According to r²SCAN with HSE06 band edges, TiN/CdTe(001) (remark: this method failed a lab check: a barrier's change between two contacts on one III–V crystal; this method failed a lab check: a barrier's change between two nitrides or other such compounds on Si or Ge) has a barrier height Φ_Bn of 0.380 eV and a barrier height Φ_Bp of 0.863 eV.
According to r²SCAN+rVV10 with HSE06 band edges, Im-3m Mo(110) on Cmcm Sr2Ta2O7(010) (remark: this method failed a lab check: a barrier's change between two metals on one substrate) has a barrier height Φ_Bn of -0.0701 eV and a barrier height Φ_Bp of 4.43 eV.
According to r²SCAN+rVV10 with HSE06 band edges, P63/mmc La(0001) on I41/a CaWO4(112) (remark: this method failed a lab check: a barrier's change between two metals on one substrate) has a barrier height Φ_Bn of 0.676 eV and a barrier height Φ_Bp of 4.90 eV.
According to r²SCAN+rVV10 with HSE06 band edges, a Ti(0001) contact to LiBr(100), fit 2 (remark: this method failed a lab check: a barrier's change between two metals on one substrate) has a barrier height Φ_Bn of 1.54 eV and a barrier height Φ_Bp of 4.59 eV.
According to r²SCAN+rVV10 with HSE06 band edges, a Fe(110) contact to Ge3N4(10-10) (remark: this method failed a lab check: a barrier's change between two metals on one substrate) has a barrier height Φ_Bn of 1.36 eV and a barrier height Φ_Bp of 2.46 eV.
At the r²SCAN+rVV10 with HSE06 band edges level, a SiTe2(01-11) contact to GdAlO3(100) (remark: this method failed a lab check: a barrier's change between two metals on one substrate; 4f levels left out) shows a barrier height Φ_Bn of 3.67 eV and a barrier height Φ_Bp of 3.16 eV.
At the r²SCAN+rVV10 with HSE06 band edges level, the Cu(111)–monolayer InSe interface (remark: this method failed a lab check: a barrier's change between two contacts, against spectra) shows a barrier height Φ_Bn of 0.264 eV and a barrier height Φ_Bp of 2.15 eV.
At the r²SCAN+rVV10 with HSE06 band edges level, a Ru(0001) contact to CdCl2(0001), fit 2 (remark: this method failed a lab check: a barrier's change between two metals on one substrate) shows a barrier height Φ_Bn of 0.489 eV and a barrier height Φ_Bp of 4.37 eV.